Calculated properties

Within hybrid DFT (HSE06), B at an interstitial site in galena (lead sulfide) (space group Fm-3m) is found to have a r_min(B–S), charge state q = +3 of 1.96 angstrom and a r_min(B–S), charge state q = +1 of 1.90 angstrom. B at an interstitial site in Zn4SeS3 (space group P-43m) (chemically ordered alloy) was studied in hybrid DFT (HSE06), where its r_min(B–S), charge state q = +3 equals 1.84 angstrom, its r_min(B–S), charge state q = +1 equals 1.66 angstrom, its r_min(B–S), charge state q = 0 equals 1.72 angstrom and its r_min(B–S), charge state q = -1 equals 1.80 angstrom.